Calculations on monoclinic C10H8I2N2Pt (C2/c) (pressurized to 1.5 GPa) with HSE06+D3 yield a calculated band gap of 2.46 eV.
With HSE03, we obtain for monoclinic S (P21/c) ((100)-plane biaxial strain: -3.6%) a calculated band gap of 2.99 eV. As measured, unstrained S (native sulfur, Fddd) has a band gap of 2.6 eV (approximate).
Calculations on tetragonal BaMoS4 (I41/a) with DFT-PBEsol yield a calculated band gap of 0.96 eV.
Calculations on rhombohedral BaSrSbBr (R3m) (in the unit cell of BaSrSbI) with DFT-HSE06 yield a calculated band gap of 1.82 eV.